Calculated properties

kieserite-type ZnSeO4·H2O was studied in the Bethe-Salpeter equation (on r2SCAN's bands), where its total oscillator strength of the lowest bright exciton equals 0.11 per nm³, its singlet–triplet energy gap ΔEST equals 430.8 meV, its f_osc (first bright exciton, optimal polarization) equals 0.3 per nm³, its BSE-calculated electron–hole binding energy of the lowest-lying spin-singlet exciton equals 0.868 eV and its first bright exciton energy above S1 equals 452 meV.